First-principles data

compound & space group & functional & remark & result \\
\hline
Pa-3 ruthenium diselenide (100)/Fd-3m zinc gallate (100) & - & r2SCAN+rVV10 & - & shortest distance across 2.09 Å; interface dipole -0.520 eV \\
R-3m GST124(0001)/F-43m cadmium selenide (111)A & - & r2SCAN+rVV10 & - & work of separation 0.362 J/m²; shortest distance across 3.18 Å; interface dipole -0.370 eV \\
Fm-3m ScSe(100) on P42/mnm FeGa3(001) & - & r2SCAN+rVV10 & - & shortest distance across 2.47 Å; interface dipole -1.34 eV \\
lead(111) contact to ML bismuth selenide & - & r2SCAN+rVV10 with HSE06 band edges & this method failed a lab check: a barrier's change between two contacts, against spectra & hole barrier 1.75 eV \\
Fm-3m rubidium hexachlorostannate (111)/F-43m boron arsenide (111)B stack & - & r2SCAN+rVV10 with HSE06 band edges & - & valence offset (film less substrate) -3.16 eV; conduction offset (film less substrate) -1.14 eV \\
I4/m Hf5Te4(100)/Fdd2 gold(III) oxide (010) interface & - & r2SCAN+rVV10 with HSE06 band edges & this method failed a lab check: a barrier's change between two metals on one substrate & electron barrier 0.740 eV; hole barrier 1.76 eV \\
F-43m copper(I) chloride (110)/I-42d copper gallium diselenide (110) stack & - & r2SCAN+rVV10 with HSE06 band edges & - & valence offset (film less substrate) -0.347 eV; conduction offset (film less substrate) 0.653 eV \\
P63/mmc magnesium(0001)/I4/mcm Mo5Ge3(101) & - & r2SCAN+rVV10 & - & work of separation 2.22 J/m²; shortest distance across 2.62 Å; contact potential -0.610 eV \\
P63/mmc molybdenum diselenide (0001)/R-3m RbTmS2(10-14) & - & r2SCAN+rVV10 & - & work of separation 0.331 J/m²; shortest distance across 3.51 Å; interface dipole 0.375 eV \\
cerium(001)/rock salt-structured potassium chloride (001) stack & - & r2SCAN+rVV10 with HSE06 band edges & - & electron barrier 1.25 eV \\
P6/mmm vanadium diboride (10-11)/P-4m2 InGaP2(100) [zincblende (110)] & - & r2SCAN+rVV10 & - & shortest distance across 1.92 Å; interface dipole 0.210 eV \\
I4/mmm In(101) on P63/mcm Hf5Ge3(10-10) & - & r2SCAN+rVV10 & - & work of separation 2.61 J/m²; shortest distance across 2.74 Å; contact potential 0.180 eV \\
Zn2GaO2N & Cmc21 & HSE06 & - & calculated band gap 2.67 eV \\
Fm-3m rubidium chloride (100)/Fm-3m lead telluride (100) & - & r2SCAN+rVV10 & - & work of separation 0.352 J/m²; shortest distance across 3.43 Å; interface dipole -0.913 eV \\
C2/m Hf2Te(100)/Cmcm FeAl6(001) & - & r2SCAN+rVV10 & - & work of separation 1.93 J/m²; shortest distance across 2.83 Å; contact potential -0.502 eV \\
bilayer with platinum diselenide on top of antimonene & - & r2SCAN+rVV10 & - & binding energy 13.1 meV/Å²; spacing 3.58 Å; interface dipole 0.133 eV \\
P63/mmc magnesium(10-11)/I-42d magnesium silicon arsenide (100) interface, lattice match 3 & - & r2SCAN+rVV10 with HSE06 band edges & this method failed a lab check: a barrier's change between two metals on one substrate & electron barrier 0.545 eV; hole barrier 1.21 eV \\
Ia-3 silver hexafluoroantimonate (100)/P63/m praseodymium bromide (11-20) stack & - & r2SCAN+rVV10 with HSE06 band edges & 4f levels left out & valence offset (film less substrate) 0.626 eV; conduction offset (film less substrate) -0.347 eV \\
fcc Al & - & r²SCAN & - & magnetic moment 0.00 μB/atom \\
F-43m zinc selenide (110)/R-3m LaCuO2(01-12), lattice match 2 & - & r2SCAN+rVV10 & - & work of separation 0.550 J/m²; shortest distance across 1.95 Å; interface dipole 0.952 eV \\
P63/mmc K3P(10-10) on P42/mnm SnO2(101), fit 2 & - & r2SCAN+rVV10 & - & work of separation 1.16 J/m²; shortest distance across 2.52 Å; interface dipole -3.43 eV \\
P-3m1 titanium diselenide (0001)/C2/c niobium pentoxide (001) & - & r2SCAN+rVV10 & this method failed a lab check: work of separation & work of separation 0.224 J/m² \\
Ni2GaO2(BO3) & Pbam & r2SCAN+U & - & magnetic moment 0.00 μB/atom \\
Ibam Ba2ZnSb2(010) on I4/mmm Ba2HfS4(001) & - & r2SCAN+rVV10 with HSE06 band edges & - & valence offset (film less substrate) 1.91 eV; conduction offset (film less substrate) 0.897 eV \\
Pm-3m TmTl(110) on Im-3m Cs(110) & - & r2SCAN+rVV10 & - & work of separation 0.621 J/m²; shortest distance across 3.61 Å; contact potential 1.76 eV \\
I4/mmm barium peroxide (001)/F-43m beryllium sulfide (110) & - & r2SCAN+rVV10 & - & work of separation 0.296 J/m²; shortest distance across 2.87 Å; interface dipole -0.0421 eV \\
amorphous Al0.7Mg0.3O1.35/gallium nitride heterojunction & - & r²SCAN & a learned potential made the glass & insulator density 2.82 g/cm³; insulator's optical permittivity 2.63 \\
gallium phosphide/Al0.1875Ga0.8125As0.125P0.875 heterojunction grown on Al0.1875Ga0.8125As0.125P0.875(001) & - & HSE06 + spin-orbit coupling & - & electron barrier from the first layer into the second -0.0152 eV; hole barrier from the first layer into the second 0.0505 eV; calculated first layer's gap 2.14 eV; calculated second layer's gap 2.17 eV \\
MgSe0.0625S0.9375/Hg0.4375Zn0.5625S0.4375Se0.4375Te0.125 heterojunction grown on InP(110) & - & HSE06 + spin-orbit coupling & - & electron barrier from the first layer into the second -1.47 eV; hole barrier from the first layer into the second -1.36 eV; calculated first layer's gap 3.78 eV; calculated second layer's gap 0.949 eV \\
P63mc MoN(11-20) on Fm-3m K2Te(111) & - & r2SCAN+rVV10 & - & shortest distance across 2.66 Å; interface dipole 2.51 eV \\
Fm-3m Cu(110) on I-42d CdGeAs2(110), fit 2 & - & r2SCAN+rVV10 & this method failed a lab check: work of separation & work of separation 1.92 J/m² \\
P-3m1 AgScSe2(0001)/Fd-3m germanium(100) stack, lattice match 2 & - & r2SCAN+rVV10 with HSE06 band edges & - & valence offset (film less substrate) -0.432 eV; conduction offset (film less substrate) 0.248 eV \\